Calculated properties

- amorphous In-Zn mixed oxide with a molar In-to-Zn ratio of 2:1, Zn atom (bonded to 4 O; 3.43 Å from the defect) at an O vacancy holding one H (charge +1; as H on metal; the missing O was bonded to 2 In and 2 Zn; nearest metals In at 2.1 Å, Zn at 2.2 Å, Zn at 2.6 Å, In at 2.6 Å and Zn at 3.3 Å): r2SCAN (remark: not checked against measurements; a learned potential made the glass; without the cell's charged background, about 0.2 eV higher per unit of positive charge; with the core hole its sign may differ) initial-state Zn 1s core-level binding energy shift relative to the Zn average in the defect-free film 0.27 eV, Zn 1s BE shift (initial state only, same atom, defective minus pristine) -0.05 eV
- Ru(EtCp)2 adsorbed on hydroxylated monoclinic HfO2(-111), with 2.3 terminal OH and 2.3 bridging OH per nm², adsorbed without dissociation, 0.76/nm²: r²SCAN+rVV10 shortest bond from adsorbate C to surface Hf 2.94 Å, largest adsorption-induced change in Ru-C bond length -0.022 Å
- individual Ir atom on a free-standing 1H-WS₂ membrane with a defect cut from its upper face by removing one W and three S atoms bonded to it, adsorbed state reached from the upper face, periodic substrate layer of 77 atoms: r²SCAN+rVV10 E_HOMO vs. vacuum level on the side with the atom -5.58 eV, LUMO energy relative to the vacuum level on the atom's side -5.24 eV
- tetragonal (P42/nmc) ZrO₂:Be with Be at a cation-site fraction of 3.12% and compensating V_O at an O-site fraction of 1.56%, epitaxially strained to the (111) plane of the polar phase at -2% biaxial strain, in its own lowest-energy orientation, single Zr₃₁BeO₆₃ SQS: PBEsol (remark: not checked against measurements) ε∞ (mean) 5.45